DFT results

crystal & symmetry & system & method & ΔHf [eV/atom] \\
\hline
(Pt0.75Pd0.25)2Al3 & P-3m1, #164 & random mixed crystal & r2SCAN meta-GGA & -1.01 \\
zinc tantalate & P42/mnm, #136 & - & r2SCAN meta-GGA & -2.79 \\